First-principles data

| crystal | system | theory | remark | quadrupole coupling C_Q of ⁶⁷Zn [MHz] | field-gradient asymmetry η |
|---|---|---|---|---|---|
| low-density non-crystalline InGaZnO4 (mass density 4.75 g/cm³) | Zn atom (bonded to 4 O; 3.82 Å from the defect) at interstitial H (charge -1; as H on metal; nearest metals In at 1.8 Å, Ga at 3.0 Å, Ga at 3.0 Å, In at 3.0 Å and Zn at 3.1 Å) | r2SCAN meta-GGA | such values missed their lab check; a learned potential made the glass; usually not the lowest form at this charge; the sign means little, as η is near 1 | 24.7 | 0.92 |